Simulation summary

Calculations on one H2 molecule in non-crystalline SiCN hydrogenated to 39 at.% H (cell formula Si36N22C28H54) (most stable site in a single supercell, center 2.59 Å from the nearest unperturbed host atom, shortest guest–host distance d(H–H) = 2.61 Å) with r2SCAN+rVV10 (remark: not checked against measurements; the glass is a bond-switching model) yield an incorporation energy relative to the isolated gas species (negative if bound) of -0.14 eV and a solution-energy zero-point correction ΔE_ZPE of 0.06 eV.